We ran DFT-PBEsol on a (010) slab of strontium lanthanum telluride SrLa3Te4 (No. 65) and found that its surface energy is 0.45 J m-2.
When Ca2PtIn8 (P4/mmm) is calculated with phonons alone in r²SCAN, at 300 K, the electronic mean free path ℓ at T = 300 K calculated with r²SCAN is 8.1 nm.
When Sr3AsP (No. 62) is calculated with DFT-r2SCAN, the total magnetic moment per atom is 0.00 Bohr magnetons per atom.
When a (110) slab of intermetallic HgCd2 (No. 139) is calculated with DFT-r2SCAN, the work function φ is 3.92 eV.